First-principles data

- bare Co(0001), surface Co atom (bonded to H and 9 Co; level with the adsorbate-free surface's top heavy atom; one of 4 alike) beside the adsorbed product of the step SiH3* → SiH2* + H* (earlier: SiH4 dissociates at its bond to H), coverage 1.19 per nm²: PBEsol ΔSCF on r²SCAN+rVV10 geometries (remark: its lab check passed, but had no case like this; its calibration, in a metal, may not carry over; the product may have lower forms; about the mean of a spin-split line) core-level Co 2p3/2 binding energy (from the Fermi level, calibrated to one measured line) 778.19 eV